First-principles data

At the the study of adsorption in the RPA (on RPBE's orbitals and structures) level, the (0001) surface of RuPt (R-3m) (sites: 2) shows a ΔE_RPA (top − best non-top site) for H adsorption of 0.09 eV and a RPA energy of atop CO relative to its most stable non-atop site of -0.21 eV.

At the the study of adsorption in the RPA (on RPBE's orbitals and structures) level, the (001) surface of Ru2PdPt (P2/m) (sites: 2) shows a ΔE_RPA (top − best non-top site) for H adsorption of 0.14 eV and a RPA energy of atop CO relative to its most stable non-atop site of -0.14 eV.

According to the study of adsorption in the RPA (on RPBE's orbitals and structures), a (110)-oriented surface of AuBe2Pd (Fm-3m, No. 225) (sites: 2) has a ΔE_RPA (top − best non-top site) for H adsorption of 0.08 eV.

At the the study of adsorption in the RPA (on RPBE's orbitals and structures) level, a (0001)-oriented surface of CuPdRu (R-3m, No. 166) (sites: 2) shows a ΔE_RPA (top − best non-top site) for H adsorption of 0.47 eV and a RPA energy of atop CO relative to its most stable non-atop site of 0.12 eV.

According to the study of adsorption in the RPA (on RPBE's orbitals and structures), a (001)-oriented surface of GePdSb (P2_1/c, No. 14) (sites: 2) has a ΔE_RPA (top − best non-top site) for H adsorption of 0.00 eV.